Calculated properties

With MS2, we obtain for Se substituting for P (next to 3 Al and 1 In) in In2AlP2As [P3m1] (1 in 8) (remark: doubtful: it includes the strain energy of another functional's geometry) a substitution energy E_sub of 0.63 eV.
Calculations on Cd_In in Al₂GaIn₂Sb₅ [Cm] (1 in 6) with DFT-LDA (remark: doubtful: it includes the strain energy of another functional's geometry) yield a substitution energy E_sub of 0.47 eV.
With r2SCAN+D3(BJ), we obtain for Bi_Se in K₂Se [I4/mmm] (under +1.5% of biaxial strain in the (001) plane, 1 in 8) (remark: doubtful: it includes the strain energy of another functional's geometry) a substitution energy E_sub of 3.39 eV.
Calculations on P_S in galena (PbS) (1 in 16) with PET-OMat-S (machine-learned potential) yield a substitution energy E_sub of 1.62 eV.
With GGA-PBEsol, we obtain for Eu_Sr in HfP₂Sr [R3̄m] (1 in 7) a substitution energy E_sub of -0.59 eV.
Calculations on As_Si (site 4 of 5) in Si₅Sn₃ [R3m] (under +1.6% of biaxial strain in the (0001) plane, 1 in 20) with DFT-LDA yield a substitution energy E_sub of 0.11 eV.
Calculations on Se substituting for As in Sr2AsF [P4/mmm] (under -3% of biaxial strain in the (001) plane (on the ordered crystal's own axes), 1 in 8) with GGA-PBEsol yield a substitution energy E_sub of -0.75 eV.
Calculations on Ta_Mo in MoO₆W [Amm2] (1 in 4) with GGA-PBE yield a substitution energy E_sub of -1.12 eV.
Calculations on Si_N (next to 6 Sc) in AlN₄Sc₃ [Pm3̄m] (1 in 16) with MACE-MPA-0 (machine-learned potential) yield a substitution energy E_sub of 7.18 eV.
Calculations on Fe_Cu in Au₂Cu [P3̄m1] (1 in 9) with SevenNet-l3i5 (machine-learned potential) yield a substitution energy E_sub of 0.92 eV.
With PET-OMat-S (machine-learned potential), we obtain for Ga substituting for Hf in GeHfO4 [F-43m] (1 in 4) a substitution energy E_sub of 7.33 eV.
With r²SCAN, we obtain for S_C in NaCl-type CHf (1 in 27) a substitution energy E_sub of -0.85 eV.
With GGA-PBE, we obtain for Ge_P (site 2 of 3) in Al₂In₂P₃Sb [Pm] (1 in 12) (remark: doubtful: it includes the strain energy of another functional's geometry) a substitution energy E_sub of 1.53 eV.
Calculations on P_Se in MoSeTe [P6̄m2] (1 in 8) with revPBE (remark: doubtful: it includes the strain energy of another functional's geometry) yield a substitution energy E_sub of 1.01 eV.
Calculations on Zn_Ga (site 2 of 4) in Ga₄Se₃Te [P3m1] (1 in 16) with PBE+D3(BJ) yield a substitution energy E_sub of 0.64 eV.
With GGA-PBE, we obtain for Sb_Te (site 4 of 5) in Cd₂Mn₃Te₅ [Cm] (1 in 15) (remark: not the ground state; doubtful: it includes the strain energy of another functional's geometry) a substitution energy E_sub of 1.37 eV.
With rSCAN, we obtain for Ga substituting for Ni in NiWO4 [P2/c] (1 in 4) (remark: doubtful: it includes the strain energy of another functional's geometry) a substitution energy E_sub of -0.97 eV.
With GGA-PBE, we obtain for Mg_Na (site 1 of 2) in Ag₂Cl₅Na₃ [C2/m] (1 in 9) (remark: doubtful) a substitution energy E_sub of 1.37 eV.
Calculations on Sc substituting for Mo in WMoSTe3 [P3m1] (1 in 4) with MACE-MPA-0 (machine-learned potential) (remark: doubtful: it includes the strain energy of another functional's geometry) yield a substitution energy E_sub of -0.64 eV.
With SevenNet-0 (machine-learned potential), we obtain for F_O (site 2 of 2) in GaIn₃O₆ [R3] (1 in 24) a substitution energy E_sub of -0.63 eV.
Calculations on As_N in CN₂NbW₂ [P6̄m2] (1 in 8) with rev-vdW-DF2 (remark: doubtful: it includes the strain energy of another functional's geometry) yield a substitution energy E_sub of 4.92 eV.
With DFT-LDA, we obtain for Mg_Si (site 3 of 6) in GeSi [P1] (1 in 12) (remark: doubtful: it includes the strain energy of another functional's geometry) a substitution energy E_sub of 1.69 eV.
Calculations on Br_S in CuGaSSe [Cc] (under +0.75% of biaxial strain in the (001) plane ({001} on the underlying tetragonal axes), 1 in 8) with GGA-PBE yield a substitution energy E_sub of 1.42 eV.
With SevenNet-0 (machine-learned potential), we obtain for O_N (site 1 of 2) in β-N₄Si₃ (1 in 16) a substitution energy E_sub of -1.28 eV.
With rev-vdW-DF2, we obtain for Pb_Sb (next to 3 S and 3 Te) in GeS₂Sb₂Te₂ [R3m] (1 in 8) a substitution energy E_sub of -0.41 eV.
Calculations on Se_P in Al₂NP [P3m1] (1 in 9) with SCAN (remark: doubtful: it includes the strain energy of another functional's geometry) yield a substitution energy E_sub of 0.43 eV.
With GGA-PBEsol, we obtain for Bi_Sb in Al₂As₅Ga₄Sb [Pm] (1 in 4) a substitution energy E_sub of 0.63 eV.
With GGA-PBE, we obtain for Ge_P in Cs₂PSTi [P2/m] (1 in 5) a substitution energy E_sub of 0.82 eV.
With GGA-PBEsol, we obtain for Cl_S in HfOS [P2₁3] (1 in 8) a substitution energy E_sub of 1.08 eV.
With PET-OMAD-S+D3(BJ) (machine-learned potential), we obtain for Ga substituting for Al (site 4 of 5) in In2Al5AsSb6 [P1] (1 in 10) a substitution energy E_sub of -0.06 eV.
With PBE+D3(BJ), we obtain for O_N in cubic GaN (1 in 16) (remark: doubtful: it includes the strain energy of another functional's geometry) a substitution energy E_sub of -0.50 eV.
With GGA-PBEsol, we obtain for In_Cu in infinite-layer CaCuO₂ (1 in 8) a substitution energy E_sub of -0.37 eV.